Simulation summary

* Y3NiAl3Ge2 (yttrium nickel aluminum germanide) [P-62m]: DFT-PBEsol density of states within about 0.2 eV of the Fermi energy 0.499 states/eV per atom